Computed values

When triclinic ordered LiIn₀.₅Ga₀.₅SeTe [P1] is calculated with AM05 (remark: doubtful), the hole mass (harmonic mean over directions) is 0.743 m_e.

We ran vdW-DF-cx on C46H54Si2 [P-1] (remark: doubtful) and found that its hole mass (harmonic mean over directions) is 2.421 m_e.

When Li2CuPS4 [Pc] is calculated with DFT-PBEsol, the hole mass (harmonic mean over directions) is 1.341 m_e.

When orthorhombic C₄H₁₀N₂O₂ [Pnma] (+0.8% biaxial strain in the (100) plane) is calculated with r²SCAN+D4, the hole mass (harmonic mean over directions) is 3.237 m_e, the energy relative to the unstrained cell is 0.155 meV/atom and the mean in-plane stress, positive in tension is 0.361 GPa.

We ran DFT-PBEsol on beta-O₃Te (-0.8% uniaxial strain along [0001]) and found that its hole mass (harmonic mean over directions) is 2.611 m_e, its energy relative to the unstrained cell is 0.435 meV/atom and its uniaxial stress, positive in tension is -1.480 GPa.

We ran DFT-PBEsol on PbLaPSe [R3m] and found that its hole mass (harmonic mean over directions) is 0.239 m_e, its shear modulus (Hill average) is 30.36 GPa, its Young's modulus (Hill average) is 76.93 GPa, its elastic constant C11 is 97.93 GPa and its elastic constant C12 is 29.29 GPa.

When CO2-III [Cmce] is calculated with DFT (LDA), the hole mass (harmonic mean over directions) is 2.198 m_e.

When MgSnPAs [I212121] is calculated with DFT-r2SCAN, the hole mass (harmonic mean over directions) is 0.268 m_e.

We ran DFT-r2SCAN on rhombohedral LiO₆Ti₂Y [R3] (+0.5% uniaxial strain along [11-20]) (remark: doubtful) and found that its hole mass (harmonic mean over directions) is 6.378 m_e.

We ran SG4 on monoclinic Pb₃Se₇Zn₄ [Cm] and found that its hole mass (harmonic mean over directions) is 0.820 m_e.

When monoclinic AlO₃Sb [Cm] (on the lattice of SbGaO3) is calculated with OFR2, the hole mass (harmonic mean over directions) is 1.425 m_e.

We ran GLLB-SC on Ga2TeSe2 [P1] and found that its hole mass (harmonic mean over directions) is 0.371 m_e.

We ran DFT-r2SCAN on rhombohedral CS₁₄ [R3̄m] (-1.5% biaxial strain in the (0001) plane) and found that its hole mass (harmonic mean over directions) is 3.069 m_e.

We ran DFT-PBEsol on Cu2AlGaSSe3 [P1] and found that its hole mass (harmonic mean over directions) is 0.282 m_e, its shear modulus (Hill average) is 31.63 GPa, its Young's modulus (Hill average) is 83.31 GPa, its Poisson's ratio (Hill average) is 0.317 and its longitudinal speed of sound in a polycrystal is 4.872 km/s.

When Ca2CrO3Cl [P4/nmm] is calculated with rVV10, the hole mass (harmonic mean over directions) is 2.652 m_e, the largest spin moment on one atom is 2.679 μB, the magnetocrystalline anisotropy (positive for an easy axis) is 0.002 meV/atom, the magnetocrystalline anisotropy per volume (positive for an easy axis) is 0.023 MJ/m³, the orbital moment of the most magnetic element is -0.029 μB and the shear modulus (Hill average) is 49.84 GPa.

We ran r²SCAN+rVV10 on AlGaS2Te [Pmm2] and found that its hole mass (harmonic mean over directions) is 1.942 m_e.

When monoclinic AgCd₂InSe₄ [Cm] is calculated with mTASK (remark: doubtful), the hole mass (harmonic mean over directions) is 0.428 m_e.

When trigonal HfO₈PbSi₂ [P3] is calculated with DFT-PBEsol (remark: doubtful), the hole mass (harmonic mean over directions) is 3.386 m_e.

When C16H8N2 [P-1] is calculated with optB86b-vdW, the hole mass (harmonic mean over directions) is 3.054 m_e.

We ran HLE16 on trigonal AlGePS [P3m1] and found that its hole mass (harmonic mean over directions) is 0.827 m_e.

When vacancy-ordered double perovskite Cl₆PtRb₂ is calculated with DFT-r2SCAN, the hole mass (harmonic mean over directions) is 2.770 m_e.

We ran DFT-PBEsol on Cs3Au2I [C2/m] (C2/m order) (remark: doubtful) and found that its hole mass (harmonic mean over directions) is 1.401 m_e.

We ran DFT (LDA) on fcc Kr [Fm-3m] (remark: doubtful) and found that its hole mass (harmonic mean over directions) is 1.356 m_e.

When tetragonal CdGeS₄Tl₂ [I4̄2m] is calculated with WC, the hole mass (harmonic mean over directions) is 0.764 m_e.